Calculated properties

Formula & Case & Method & Remark & Result \\
\hline
amorphous WO₃ with an OH density of 4.1 nm⁻², as a model of native W oxide & reaction O-[C5H13O2Si]* + HfCl4 → O-HfCl3* + [C5H13O2Si]Cl at a full inhibitor layer of trimethoxy(propyl)silane (bound by Si(nPr)(OMe)3 + H* → SiC5H13O2* + CH4O; 2.0 per nm²), 1.46 nm² cell & optB88-vdW//r2SCAN+rVV10 & not checked against measurements; from a constrained structure, not a true saddle; one patch of a glass that a learned potential made & transition-state energy referenced to the reactants at infinite separation 1.52 eV; activation barrier relative to the adsorbed state 2.54 eV \\
Si(100)-(2×1), with one NH2 and one H on each dimer, and every NH2 on the same side of the row & reaction Si-H* + Hf(MeCp)2Me(OMe) → Si-Hf(MeCp)2(OMe)* + CH4 (Hf(MeCp)2Me(OMe) = methoxo(methyl)bis(methylcyclopentadienyl)hafnium), 1.18 nm² cell & HSE06-D3(BJ)//r2SCAN+rVV10 & r2SCAN+rVV10 missed its lab check on barriers & transition-state energy referenced to the reactants at infinite separation 0.55 eV \\